| crystal | system | theory | remark | result |
|---|---|---|---|---|
| the reaction CH3CCHCCH3* → CH3CCHCCH2* + H* on Al/Rh-terminated RhAl(110) | - | rev-vdW-DF2 | - | length of the breaking C-H bond in the transition state 1.60 angstrom; imaginary frequency of the transition state (magnitude, rigid slab) 791 cm^-1; net adsorbate charge at the transition state from Bader analysis -1.49 e; ZPE correction to the forward barrier -0.14 eV |
| conversion of adsorbed C₂H₄ and adsorbed oxygen into adsorbed CH₂CH and adsorbed OH on Co(0001) | - | rev-vdW-DF2 | - | length of the breaking C-H bond in the transition state 1.50 angstrom; d_TS(H-O), forming bond 1.24 angstrom; imaginary frequency of the transition state (magnitude, rigid slab) 1512 cm^-1; net adsorbate charge at the transition state from Bader analysis -1.19 e; ZPE correction to the forward barrier -0.14 eV |
| the reaction Ni(EtCp)2* → Ni(cyclo[C(CHCH3)CHCHCHCH])(EtCp)* + H* on Al/Ni-terminated NiAl(110) | - | rev-vdW-DF2 | - | length of the breaking C-H bond in the transition state 1.79 angstrom; imaginary frequency of the transition state (magnitude, rigid slab) 169 cm^-1; net adsorbate charge at the transition state from Bader analysis -0.26 e; ZPE correction to the forward barrier -0.18 eV |
| CH₃N* → CH₂N* + H* on Hf/N-terminated HfN(100) | - | rev-vdW-DF2 | the program warned about an electronic state | length of the breaking C-H bond in the transition state 1.66 angstrom; imaginary frequency of the transition state (magnitude, rigid slab) 564 cm^-1; net adsorbate charge at the transition state from Bader analysis -1.11 e; ZPE correction to the forward barrier -0.16 eV |
| the reaction CH2CHCCH2* + O* → CH2CCHCH* + OH* on Rh(111) | - | rev-vdW-DF2 | - | length of the breaking C-H bond in the transition state 1.42 angstrom; d_TS(H-O), forming bond 1.31 angstrom; imaginary frequency of the transition state (magnitude, rigid slab) 1642 cm^-1; net adsorbate charge at the transition state from Bader analysis -1.00 e; ZPE correction to the forward barrier -0.18 eV |
| the reaction HCN* → CN* + H* on Si-terminated TaSi2(10-12) | - | rev-vdW-DF2 | the surface itself rearranges | length of the breaking C-H bond in the transition state 1.55 angstrom; imaginary frequency of the transition state (magnitude, rigid slab) 758 cm^-1; net adsorbate charge at the transition state from Bader analysis -1.52 e; ZPE correction to the forward barrier -0.18 eV |
| reaction Me-amd* → CH3NC(CH3)NCH2* + H* on Al-terminated RuAl(100) | Me-amd: N,N'-dimethylacetamidinate | rev-vdW-DF2 | - | length of the breaking C-H bond in the transition state 1.50 angstrom; imaginary frequency of the transition state (magnitude, rigid slab) 1330 cm^-1; net adsorbate charge at the transition state from Bader analysis -1.51 e; ZPE correction to the forward barrier -0.18 eV |
| reaction Ru(CH2CHCHCH2)(PhEt)* + O* → Ru(CH2CHCHCH)(PhEt)* + OH* on Ru(10-11) | PhEt: ethylbenzene | rev-vdW-DF2 | - | length of the breaking C-H bond in the transition state 1.46 angstrom; d_TS(H-O), forming bond 1.28 angstrom; imaginary frequency of the transition state (magnitude, rigid slab) 1596 cm^-1; net adsorbate charge at the transition state from Bader analysis -1.33 e; ZPE correction to the forward barrier -0.13 eV |
| dissociation of adsorbed C₆H₆ into adsorbed cyclo[CCHCHCHCHCH] and adsorbed H on Cu(111) | - | rev-vdW-DF2 | - | length of the breaking C-H bond in the transition state 1.78 angstrom; imaginary frequency of the transition state (magnitude, rigid slab) 747 cm^-1; net adsorbate charge at the transition state from Bader analysis -0.28 e; ZPE correction to the forward barrier -0.20 eV |
| the reaction CH3CCH3* → CH3CCH2* + H* on Si-terminated C54-TiSi2(111) | - | rev-vdW-DF2 | - | length of the breaking C-H bond in the transition state 1.72 angstrom; imaginary frequency of the transition state (magnitude, rigid slab) 659 cm^-1; net adsorbate charge at the transition state from Bader analysis -1.23 e; ZPE correction to the forward barrier -0.13 eV |
| reaction Mo(N(CH3)2)4* → Mo(CH3NCH2)(N(CH3)2)3* + H* on Si-terminated tetragonal MoSi2(112) | - | rev-vdW-DF2 | - | length of the breaking C-H bond in the transition state 1.57 angstrom; imaginary frequency of the transition state (magnitude, rigid slab) 1214 cm^-1; net adsorbate charge at the transition state from Bader analysis -0.19 e; ZPE correction to the forward barrier -0.20 eV |
| dissociation of adsorbed CH₂CHCH₂ into adsorbed CH₂CCH₂ and H on Ir(111) | - | rev-vdW-DF2 | - | length of the breaking C-H bond in the transition state 1.49 angstrom; imaginary frequency of the transition state (magnitude, rigid slab) 773 cm^-1; net adsorbate charge at the transition state from Bader analysis -0.14 e; ZPE correction to the forward barrier -0.14 eV |